According to DFT-r2SCAN, a vacancy of W next to interstitial H in 2H-WSe2 [P63/mmc] (2H polytype, at the measured lattice, charge +1) (remark: such values missed their lab check, which had only other elements; the ground state's spin is unsure) has an initial-state W 4f core-level shift (CLS) in binding energy vs. pristine bulk, mean over 2 atoms 3.9 Å from the defect centre of 0.51 eV, an initial-state Se 3d core-level shift (CLS) in binding energy vs. pristine bulk, mean over 2 atoms 4.1 Å from the defect centre of 0.19 eV, a defect-induced change in the 3d binding energy of one selenium atom 4.3 Å from the center of the defect (initial-state model, relative to the perfect crystal) of -0.33 eV, a defect-induced change in the 3d binding energy of one selenium atom 4.4 Å from the center of the defect (initial-state model, relative to the perfect crystal) of -0.39 eV and an initial-state W 4f core-level shift (CLS) in binding energy vs. pristine bulk, mean over 2 atoms 4.9 Å from the defect centre of 0.50 eV.